First-principles data

WF6* dissociation into WF5* and F* on the Si-terminated (112) surface of tetragonal WSi2 with 4.8 preadsorbed I atoms per nm², slab area 1.24 × 10⁻¹⁴ cm² per cell by RPBE//rev-vdW-DF2 (remark: the surface itself rearranges; the layer rearranges into a higher form than its reference, and a lower one may exist; the barrier may be far too high, as the top wasn't joined to the reactant; no saddle, as the path falls straight to the products; the reactant is unbound in this method, so this means little) -> energy of the proposed path's top above the adsorbed reactant 1.61 eV
the reaction Si3H8* → SiH3SiH2SiH2* + H* on Si-terminated TaSi2(10-12) precovered with 6.5 I per nm², 1.53 nm² cell by rev-vdW-DF2 (remark: this method missed its lab check on clean surfaces' barriers; the surface itself rearranges; an adsorbed state may be short-lived; it may split as it lands; the search may have missed a lower arrangement of the layer; the barrier may be far too high, as the top wasn't joined to the reactant; no saddle, as the path falls straight to the products; further bonds break past the saddle) -> energy of the proposed path's top above the adsorbed reactant 1.90 eV
reaction Ir(C2H4)2(Cp)* → Ir(cyclo[CCHCHCHCH])(C2H4)2* + H* on Ir(211) precovered with 7.7 CO per nm², slab area 1.82 × 10⁻¹⁴ cm² per cell by rev-vdW-DF2 (remark: this method missed its lab check on clean surfaces' barriers; the barrier may be far too high, as the top wasn't joined to the reactant; no saddle, as the path falls straight to the products) -> energy of the proposed path's top above the adsorbed reactant 1.18 eV
reaction TaCp(NH)* → Ta(Cp)* + NH* on N-terminated ε-TaN(10-11) by r²SCAN+rVV10//rev-vdW-DF2 (remark: the same calculation in rev-vdW-DF2 missed its lab check; no saddle was found on the path) -> energy of the proposed path's top above the adsorbed reactant 0.52 eV
loss of one H atom from adsorbed SiH2(CH3)2 to the Ni(111) surface, leaving SiH(CH3)2* and H* by r²SCAN+rVV10//rev-vdW-DF2 (remark: the same calculation in rev-vdW-DF2 missed its lab check; it probably has a faster way to split; no saddle was found on the path) -> energy of the proposed path's top above the adsorbed reactant 0.00 eV, energy of the proposed path's top relative to the gas-phase reactant -0.38 eV
the reaction AlH3(N(CH3)3)* → AlH2(N(CH3)3)* + H* on Ru(0001) precovered with 5.9 Cl per nm², 1.02 nm² cell by rev-vdW-DF2 (remark: this method missed its lab check on clean surfaces' barriers; no saddle, as the path falls straight to the products; the top lies below the separated reactants or products) -> energy of the proposed path's top above the adsorbed reactant -0.03 eV, energy of the proposed path's top relative to the gas-phase reactant -3.51 eV
the reaction SiHF* → SiH* + F* on Ni/Si-terminated NiSi(010) (axes b < a < c) by optB88-vdW//rev-vdW-DF2 (remark: the same calculation in rev-vdW-DF2 missed its lab check; the barrier may be far too high, as the top wasn't joined to the reactant; no saddle, as the path falls straight to the products) -> energy of the proposed path's top above the adsorbed reactant 0.40 eV
the reaction Al(C2H5)3* → Al(C2H5)2* + C2H5* on Al/Cu-terminated θ-CuAl2(101) by optB88-vdW//rev-vdW-DF2 (remark: the same calculation in rev-vdW-DF2 missed its lab check; it probably has a faster way to split; no saddle, as the path falls straight to the products) -> energy of the proposed path's top above the adsorbed reactant 0.08 eV, energy of the proposed path's top relative to the gas-phase reactant -1.15 eV
the reaction Al(CH3)2Cl* → Al(CH3)Cl* + CH3* on Al-terminated RuAl(100) precovered with 1.9 tmm per nm², 1.07 nm² cell, tmm: trimethylenemethane by RPBE//rev-vdW-DF2 (remark: the barrier may be too high, as the path starts above the reactants' lowest state; no saddle, and the path may rise further) -> energy of the proposed path's top above the adsorbed reactant 1.19 eV, energy of the proposed path's top relative to the gas-phase reactant 0.68 eV
the reaction Al(CH3)(Cp)* → Al(CH3)* + (Cp)* on Al-terminated NiAl(100) by optB88-vdW//rev-vdW-DF2 (remark: the same calculation in rev-vdW-DF2 missed its lab check; an adsorbate's ring lies on the surface, and has nearly left its metal; no saddle, as the path falls straight to the products) -> energy of the proposed path's top above the adsorbed reactant 0.15 eV
decomposition of adsorbed NbI5 to adsorbed NbI4 and adsorbed I on silicon-terminated NbSi2(10-12) with 13.7 preadsorbed silicon atoms per square nanometer, slab area 1.53 × 10⁻¹⁴ cm² per cell by r²SCAN+rVV10//rev-vdW-DF2 (remark: the same calculation in rev-vdW-DF2 missed its lab check on clean surfaces' barriers; the surface itself rearranges; the layer has a lower arrangement that the search missed; the barrier may be too high, as the path starts above the reactants' lowest state; no saddle was found on the path) -> energy of the proposed path's top above the adsorbed reactant 0.59 eV
*Rh(CH2CHCH2)3 → *Rh(CH2CHCH2)2 + *CH2CHCH2 on Rh(211) (CH2CHCH2 precoverage 2.2 nm⁻²), slab area 1.78 × 10⁻¹⁴ cm² per cell by r²SCAN+rVV10//rev-vdW-DF2 (remark: the same calculation in rev-vdW-DF2 missed its lab check on clean surfaces' barriers; no saddle, as the path falls straight to the products; the slab's lower magnetic state isn't used) -> energy of the proposed path's top above the adsorbed reactant 0.03 eV, energy of the proposed path's top relative to the gas-phase reactant -2.75 eV